Within PET-OMat-S (machine-learned potential), SiGe [Pnnm, orthorhombic] is found to have an atomic volume of 21.9 Å³/atom.